crystal, case, functional, remark, result
"iPrOH adsorbed on GaN(0001), with OH on three in four of the top Ga atoms and H2O on the rest", "coverage 0.95 per nm², intact", r²SCAN+rVV10, "the slab has an unscreened polarization field; the surface is metastable, as it has a lower form", "Q_Bader(adsorbate), net 0.01 e; shift in the local vacuum level above the surface upon adsorption -0.45 eV"
SiH2Cl2 on the bare gold (111) surface, "coverage 0.86 per nm², intact", r²SCAN+rVV10, the real surface's reconstruction is left out, "Q_Bader(adsorbate), net 0.02 e; adsorbate-induced work function change -0.40 eV"
"Rh(CH2CHCH2)(CO)2* on O-precovered Rh(211), 7.5 O nm⁻²", 1.07 nm² cell, rev-vdW-DF2, "the layer rearranges into a higher form than its reference, and a lower one may exist", adsorbate net charge from Bader charge analysis -0.06 e; change in work function due to adsorption -0.23 eV; highest harmonic wavenumber of the adsorbate 3136 cm^-1
HI* on p-cymene-precovered Ru(0001) (0.6 cymene/nm²), "1.59 nm² cell, cymene: p-cymene", rev-vdW-DF2, an adsorbed state may be short-lived, adsorbate net charge from Bader charge analysis 0.07 e; change in work function due to adsorption -0.26 eV; highest harmonic wavenumber of the adsorbate 1555 cm^-1
"adsorption structure of SiF4 on bare, non-hydroxylated β-Ga2O3(010)", "coverage 0.73 per nm², intact", r²SCAN+rVV10, "the surface is metastable, as it has a lower form; at best metastable, as a reacted form is lower in r2SCAN+rVV10", "Q_Bader(adsorbate), net 0.01 e; shift in the local vacuum level above the surface upon adsorption 0.84 eV"
CHN(CH)CH2CHN adsorbed on Co/Si-terminated CoSi2(110), -, rev-vdW-DF2, -, adsorbate net charge from Bader charge analysis -3.04 e; work function change upon adsorption at one adsorbate per 1.21 nm² -0.96 eV; highest harmonic wavenumber of the adsorbate 3005 cm^-1
CH2CHCH2 on Al/Ir-terminated IrAl(110) with 5.9 preadsorbed Al(CH3) per nm², 1.02 nm² cell, rev-vdW-DF2, -, adsorbate net charge from Bader charge analysis 0.01 e; change in work function due to adsorption 0.00 eV; highest harmonic wavenumber of the adsorbate 3150 cm^-1
Al(CH3)2Cl on Al/Ni-terminated NiAl(110) with 3.0 Me-amd nm⁻² preadsorbed, "1.64 nm² cell, Me-amd: N,N'-dimethylacetamidinate", rev-vdW-DF2, -, adsorbate net charge from Bader charge analysis 0.00 e; change in work function due to adsorption 0.10 eV; highest harmonic wavenumber of the adsorbate 3032 cm^-1
"GeH4 on a Si(100)-(2×1) slab whose dimers each hold one NH2 and one H, with all NH2 on the same side of the row", "coverage 0.85 per nm², intact", r²SCAN+rVV10, -, "Q_Bader(adsorbate), net 0.00 e; shift in the local vacuum level above the surface upon adsorption 0.00 eV"
HfCp(NMe2)3 adsorbed on bare Pd(111), "coverage 0.95 per nm², intact", r²SCAN+rVV10, -, "Q_Bader(adsorbate), net 0.38 e; adsorbate-induced work function change -2.00 eV"
HI adsorbed on Si-terminated tetragonal MoSi2(112) precovered with 6.5 I per nm², 1.24 nm² cell, rev-vdW-DF2, the surface itself rearranges; the layer has a lower arrangement that the search missed, adsorbate net charge from Bader charge analysis -0.03 e; change in work function due to adsorption 0.14 eV; highest harmonic wavenumber of the adsorbate 2031 cm^-1
CHOH adsorbed on the Ir(111) surface with 1.9 preadsorbed EtCp ligands per nm², 1.61 nm² cell, rev-vdW-DF2, -, adsorbate net charge from Bader charge analysis 0.00 e; change in work function due to adsorption 0.00 eV; highest harmonic wavenumber of the adsorbate 3040 cm^-1